According to ωB97M-V//ωB97X-D3(BJ), gaseous Fe(CO)3(SMe2) (name: tricarbonyl(dimethyl sulfide)iron) (remark: a ground state's spin is unsure; spin-contaminated) has a change in the anion's energy on relaxing from the neutral's geometry of -0.47 eV.
At the ωB97M-V//ωB97X-D3(BJ) level, gaseous RhF2(OH) (name: difluoro(hydroxo)rhodium) shows a change in the anion's energy on relaxing from the neutral's geometry of -0.59 eV.
At the ωB97M-V//ωB97X-D3(BJ) level, gaseous MoH (name: molybdenum monohydride) (remark: a ground state's spin is unsure) shows a change in the anion's energy on relaxing from the neutral's geometry of -0.01 eV.
At the ωB97M-V//ωB97X-D3(BJ) level, gaseous Ge(O)H (name: hydridooxogermanium) shows a change in the anion's energy on relaxing from the neutral's geometry of -0.17 eV.
At the ωB97M-V//ωB97X-D3(BJ) level, gaseous MoCl4(OEt) (name: tetrachloro(ethoxo)molybdenum) shows a change in the anion's energy on relaxing from the neutral's geometry of -0.54 eV.
According to ωB97M-V//ωB97X-D3(BJ), gaseous ZrI2 (name: zirconium diiodide) (remark: a ground state's spin is unsure) has a change in the anion's energy on relaxing from the neutral's geometry of -0.15 eV.
At the ωB97M-V//ωB97X-D3(BJ) level, gaseous SbCl3(PH3) (name: trichloro(phosphine)antimony) shows a change in the anion's energy on relaxing from the neutral's geometry (the anion is in loosely held pieces) of -1.57 eV.
According to ωB97M-V//ωB97X-D3(BJ), gaseous MoCl4(OtBu) (name: (tert-butoxo)tetrachloromolybdenum) (remark: spin-contaminated) has a change in the anion's energy on relaxing from the neutral's geometry of -0.93 eV.
According to ωB97M-V//ωB97X-D3(BJ), gaseous Cu(OAc)2 (name: bis(acetato)copper) has a change in the anion's energy on relaxing from the neutral's geometry (the anion is rearranged) of -1.40 eV.
According to ωB97M-V//ωB97X-D3(BJ), gaseous PtOF (name: fluorooxoplatinum) (remark: a ground state's spin is unsure) has a change in the anion's energy on relaxing from the neutral's geometry of -0.02 eV.
According to ωB97M-V//ωB97X-D3(BJ), gaseous WH2 (name: tungsten dihydride) (remark: spin-contaminated) has a change in the anion's energy on relaxing from the neutral's geometry of -0.19 eV.
According to ωB97M-V//ωB97X-D3(BJ), gaseous CoO2 (name: cobalt dioxide) (remark: a ground state's spin is unsure; spin-contaminated) has a change in the anion's energy on relaxing from the neutral's geometry of -0.17 eV.
According to ωB97M-V//ωB97X-D3(BJ), gaseous Pd(OH)2 (name: dihydroxopalladium) has a change in the anion's energy on relaxing from the neutral's geometry of -0.18 eV.
At the ωB97M-V//ωB97X-D3(BJ) level, gaseous MoCp(CO)3 (name: tricarbonyl(cyclopentadienyl)molybdenum) shows a change in the anion's energy on relaxing from the neutral's geometry of -0.30 eV.
At the ωB97M-V//ωB97X-D3(BJ) level, gaseous VCl3(NHMe) (name: trichloro(methylamido)vanadium) shows a change in the anion's energy on relaxing from the neutral's geometry of -0.55 eV.
According to ωB97M-V//ωB97X-D3(BJ), gaseous WF3 (name: tungsten trifluoride) (remark: a ground state's spin is unsure) has a change in the anion's energy on relaxing from the neutral's geometry of -0.02 eV.